Q: What does ωB97X-D3(BJ) give for gaseous Ta(HCOO)I4?
A: The dipole moment μ is 0.98 D.

Q: What does HSE06 on r²SCAN geometries give for an O atom (bonded to 1 Ga and 2 Zn; 1.92 Å from the defect) at interstitial H (charge -1; as a hydroxyl; nearest metals Zn at 2.4 Å, Zn at 2.5 Å, Ga at 2.8 Å, Ga at 2.9 Å and Zn at 2.9 Å) in amorphous In-Ga-Zn-O (In:Ga:Zn = 1:3:6) (remark: such values missed their lab check; a learned potential made the glass; it may ionize in a larger cell; metals trap two of the electrons, and in HSE06 such forms are almost never as stable as charge +1)?
A: The oxygen-17 quadrupolar coupling C_Q is 3.94 MHz.

Task: estimate the PBEsol + dilute-defect thermodynamics result for dihafnium silicide (space group #140) (0.2 at.% Si-rich) (remark: the same calculation in r2SCAN missed its lab check on diffusion in compounds).
Answer: effective activation energy of Hf vacancy diffusion along the c axis at 300 °C (formation + migration) 4.97 eV, effective activation energy of Si vacancy diffusion along the c axis at 300 °C (formation + migration) 5.94 eV, Q_eff ∥ c (300 °C, Hf antisite-vacancy pair, formation + migration) 11.99 eV, Q_eff ∥ c (300 °C, Si antisite-vacancy pair, formation + migration) 4.29 eV, effective activation energy for divacancy-mediated diffusion along the c axis at 300 °C (formation + migration) 7.73 eV and Q_eff (Si interstitial, ∥ c, 300 °C), formation plus migration 3.21 eV

Task: estimate the r²SCAN+rVV10 result for Y substituting for Hf paired with an O vacancy at the 180° domain wall on (010) in polar orthorhombic (Pca2₁) Hf0.5Zr0.5O2 (with tetragonal displacements inverted across the wall and no slip of the polar layers, giving local Pbca order, alternating cation planes normal to c, defect associate of charge +1 occupying (0, 0, 0) and (-0.25, -0.25, -0.25) in reduced coordinates of the nonpolar parent, 3-fold oxygen site, 53 Å² of wall per associate, wall motion taking oxygen across the cation plane) (remark: not checked against measurements).
Answer: Eb of the pristine domain wall (same wall area) 0.743 eV